Within RPBE, a single Mo adatom on TiN(111), with a full layer of O in the places of the next N, and H on one O in three (no chemical reaction with the support) (remark: the same calculation in r2SCAN+rVV10 missed its lab check; rests on an intact structure that is metastable against reacting with the surface; an idealized termination) is found to have an energy gain on adsorption of an isolated atom, E(slab) + E(free atom) − E(adatom/slab) of 1.15 eV.